DFT results

InGaZnO4 in a low-density amorphous state at 5.24 g/cm³, O atom (bonded to 1 Ga and 3 Zn; 3.69 Å from the defect) at interstitial H (charge -1; as H on metal; nearest metals Ga at 1.5 Å, Ga at 2.8 Å, Zn at 3.0 Å, Ga at 3.1 Å and Zn at 3.7 Å) by r²SCAN (remark: not checked against measurements; a learned potential made the glass; usually not the lowest form at this charge; without the cell's charged background, about 0.2 eV higher per unit of positive charge; with the core hole its sign may differ) => O 1s binding energy shift in the initial-state approximation, relative to the O mean in the pristine film -0.03 eV, change in the atom's initial-state O 1s binding energy on introducing the defect 0.11 eV